Simulation summary

| Formula | Space group | Theory | Remark | O vacancy migration barrier for 3D diffusion (HSE06) [eV] |
|---|---|---|---|---|
| zirconium titanate | #13 | HSE06 (on a learned potential's structures, which DFT didn't relax again where its forces were small, with any size correction from that potential's own relaxations, and in HSE06's lattice) | here with no correction for the supercell's size | 0.82 |